{"formula": "trigonal AlSiS₃", "sg": "P3̄1m, no. 162", "xc": "HSE06 hybrid DFT", "volume [Å³/atom]": 19}
{"formula": "monoclinic InGa₄AlSb₆", "sg": "P2, no. 3", "xc": "HSE06 hybrid DFT", "computed largest energy gap near the Fermi level [eV]": 0.858, "computed HOMO-LUMO gap [eV]": 0.858}
{"formula": "monoclinic Pd₃Cu₇", "sg": "C2/m, no. 12", "case": "(100) surface plane, 6.4 Å film", "xc": "r2SCAN meta-GGA", "average nearest-neighbor distance [Å]": 2.518, "film thickness measured between the outermost atomic centers [Å]": 5.031, "shortest interatomic distance [Å]": 2.472}
{"formula": "monoclinic Sn₄Hg₂S₃Te₃", "sg": "Pm, no. 6", "xc": "PET-MAD-S 1.6 (machine-learned potential)", "E_form [eV/atom]": -0.3}
{"formula": "BaMnP", "sg": "P4/nmm", "xc": "PBEsol+SOC", "magnetic moment per atom [μ_B/atom]": 0.5}
{"formula": "monoclinic magnesium metasilicate", "sg": "Cm, no. 8", "xc": "DFT (PBEsol)", "mean bond length at the Si site for 4-fold coordination [Å]": 1.725}
{"formula": "trigonal Ru₂CoNi₃", "sg": "P3m1, no. 156", "xc": "DFT (PBEsol)", "elastic modulus C13 [GPa]": 155.3, "elastic modulus C33 [GPa]": 427.0, "elastic modulus C44 [GPa]": 89.02, "largest local magnetic moment (spin contribution) [μ_B]": 1.500, "ν_H": 0.313, "longitudinal wave speed c_L in a polycrystal [km/s]": 6.173}
{"formula": "Y8SbB18", "sg": "C2/m", "case": "close pair", "xc": "r2SCAN meta-GGA", "shortest Sb···Sb pair distance d_min [Å]": 3.671}
{"formula": "monoclinic Ir₃Ni₇", "sg": "C2/m, no. 12", "case": "neutral interstitial H atom, 30-atom cell", "xc": "DFT (PBEsol)", "density of electronic states g(E) within roughly 0.4 eV on either side of the Fermi level [states/eV per atom]": 1.622}
{"formula": "monoclinic Si₃Ge₂Sn", "sg": "Cm, no. 8", "xc": "HSE06 hybrid DFT", "computed largest energy gap near the Fermi level [eV]": 0.488, "computed HOMO-LUMO gap [eV]": 0.488}
{"formula": "cubic CoAlSi", "sg": "F4̄3m, no. 216", "case": "neutral Al on the Si site, 24-atom cell", "xc": "HSE06 hybrid DFT", "density of electronic states g(E) within roughly 0.4 eV on either side of the Fermi level [states/eV per atom]": 0.471}
{"formula": "Hf3Zr3GaSb2", "sg": "P-62m", "xc": "HSE06 hybrid DFT", "E_form [eV/atom]": -0.7}
{"formula": "cubic TaCo₂Al", "sg": "Fm3̄m, no. 225", "case": "Ru on the Co site, 1 in 16", "xc": "r2SCAN+rVV10", "density of electronic states g(E) within roughly 0.4 eV on either side of the Fermi level [states/eV per atom]": 0.216, "spin polarisation in the vicinity of the Fermi level [%]": 97.06, "net μ_spin per cell [μ_B]": 15, "largest local magnetic moment (spin contribution) [μ_B]": 1.245}
{"formula": "hexagonal copper germanide", "sg": "P6₃/mmc, no. 194", "case": "(101̄0) surface plane, 13.6 Å film", "xc": "HSE06 hybrid DFT", "remark": "doubtful: it includes the strain energy of another functional's geometry", "surface formation energy [J/m2]": 1.1}
{"formula": "trigonal BaZrAs₂O₈", "sg": "P3̄, no. 147", "case": "Ge on the As site, 1 in 6", "xc": "TASK", "net μ_spin per cell [μ_B]": 0.998, "largest local magnetic moment (spin contribution) [μ_B]": 0.528}
{"formula": "rhombohedral Hf₆NO", "sg": "R3̄, no. 148", "xc": "OFR2", "density of electronic states g(E) within roughly 0.4 eV on either side of the Fermi level [states/eV per atom]": 0.524}
{"formula": "cubic CaLaCuGa", "sg": "F4̄3m, no. 216", "xc": "HSE12s", "density of electronic states g(E) within roughly 0.2 eV on either side of the Fermi level [states/eV per atom]": 0.569, "avg. Fermi velocity v_F [10⁵ m/s]": 4.933}
{"formula": "cubic SnAu", "sg": "Pm3̄m, no. 221", "case": "(110) surface plane, 7.4 Å film", "xc": "DFT (PBEsol)", "density of electronic states g(E) within roughly 0.2 eV on either side of the Fermi level [states/eV per atom]": 0.462}
{"formula": "monoclinic Zr₈C₃N₂", "sg": "C2/m, no. 12", "case": "(110) surface plane, 5.6 Å film", "xc": "HISS", "density of electronic states g(E) within roughly 0.2 eV on either side of the Fermi level [states/eV per atom]": 0.649}
{"formula": "CuIn2", "sg": "I41/acd", "case": "neutral Cu vacancy, 24-atom cell", "xc": "r2SCAN+SOC", "density of electronic states g(E) within roughly 0.4 eV on either side of the Fermi level [states/eV per atom]": 0.313}
{"formula": "monoclinic Rb₂CoI₄", "sg": "P2₁/m, no. 11", "xc": "r2SCAN meta-GGA", "largest local magnetic moment (spin contribution) [μ_B]": 2.490}
{"formula": "monoclinic Co₃PtCu₄", "sg": "P2/m, no. 10", "case": "neutral Pt on the Co site (next to 6 Co, 4 Cu and 2 Pt), 32-atom cell", "xc": "r2SCAN meta-GGA", "density of electronic states g(E) within roughly 0.4 eV on either side of the Fermi level [states/eV per atom]": 0.641, "spin polarisation in the vicinity of the Fermi level [%]": -55.32, "net μ_spin per cell [μ_B]": 22.19, "largest local magnetic moment (spin contribution) [μ_B]": 2.038}
{"formula": "β-rubidium silanide", "case": "(010) surface plane, 13.4 Å film", "xc": "DFT (PBEsol)", "ionization potential [eV]": 3.9}
{"formula": "monoclinic Sc₃Au₂Ga₄", "sg": "C2/m, no. 12", "case": "(001) surface plane, 21.9 Å film", "xc": "r2SCAN+SOC", "remark": "doubtful: it includes the strain energy of another functional's geometry", "surface formation energy [J/m2]": 1.1}